Calculated properties

ordered Hg₀.₁₂₅Zn₀.₈₇₅Se₀.₁₂₅Te₀.₈₇₅ (Pm), Bi atom occupying a Te lattice site (Bi_Te) (site 3 of 7), 1 out of 14
functional: mBJ
remark: doubtful
net μ_spin per cell: 0.334 Bohr magnetons
largest on-site spin moment: 0.121 Bohr magnetons

Cs₂UO₄ (caesium uranate) (Cmmm), neutral U vacancy (V_U), 28-atom host supercell
functional: r2SCAN+SOC
remark: doubtful: the moment doesn't fit the electron count, so bands are partly filled on this k-mesh
net μ_spin per cell: 5.249 Bohr magnetons
largest on-site spin moment: 0.793 Bohr magnetons
max. abs. orbital moment on a single atom: 0.044 Bohr magnetons

rutile VO2 (P42/mnm), Br substituting for O, 1 in 16
functional: HSE06
net μ_spin per cell: 9 Bohr magnetons
largest on-site spin moment: 1.152 Bohr magnetons

α-uranic oxide (P3̄m1), Cl atom occupying an O lattice site (Cl_O) (2-fold site), 1 out of 27
functional: SCAN+rVV10
net μ_spin per cell: 1 Bohr magnetons
largest on-site spin moment: 0.393 Bohr magnetons

Ba3TiFe2O9 (P-3m1), neutral Li interstitial, 30-atom cell
functional: PBEsol
remark: doubtful: the moment doesn't fit the electron count, so bands are partly filled on this k-mesh
net μ_spin per cell: 14.85 Bohr magnetons
largest on-site spin moment: 3.105 Bohr magnetons

ordered Cs₁.₅K₀.₅S (P4̄m2), neutral Cs vacancy (V_Cs) (site 1 of 3), 24-atom host supercell
functional: PBEsol
net μ_spin per cell: 0.927 Bohr magnetons
largest on-site spin moment: 0.119 Bohr magnetons

Cu₂BaRb₉Sb₄ (P1), pair arrangement: intermediate
functional: r²SCAN
remark: doubtful: the moment doesn't fit the electron count, so bands are partly filled on this k-mesh
net μ_spin per cell: 1.053 Bohr magnetons
largest on-site spin moment: 0.054 Bohr magnetons

BaB₂PbO₆ (R3̄), H atom occupying an O lattice site (H_O), 1 out of 24
functional: r²SCAN
net μ_spin per cell: 1 Bohr magnetons
largest on-site spin moment: 0.168 Bohr magnetons

GaAs (gallium monoarsenide), Ir atom occupying a Ga lattice site (Ir_Ga), 1 out of 16
functional: DD-RSH-CAM
net μ_spin per cell: 1.998 Bohr magnetons
largest on-site spin moment: 1.031 Bohr magnetons

PuCl₃ (plutonium(III) chloride) (P6₃/m), neutral He at an interstitial site (Heᵢ), 24-atom host supercell
functional: r2SCAN+SOC
remark: doubtful: the result may have an error that comes from the set-up or the analysis
net μ_spin per cell: 29.03 Bohr magnetons

ZnYSbO (P4/nmm), neutral Sb vacancy (V_Sb), 32-atom host supercell
functional: PBEsol
remark: doubtful
net μ_spin per cell: 0.313 Bohr magnetons
largest on-site spin moment: 0.021 Bohr magnetons

ScAgH₄Cr₂O₁₀ (P1̄), Nb atom occupying a Cr lattice site (Nb_Cr), 1 out of 6
functional: PBEsol
net μ_spin per cell: 1 Bohr magnetons
largest on-site spin moment: 0.400 Bohr magnetons